Computed values

zircon (ZrSiO4), P dopant on a Si site, q = -1, point group Cs by PBEsol at r2SCAN's lattice -> interatomic distance d_P–O from the defect P, averaged over 3 adjacent O atoms 1.592 angstrom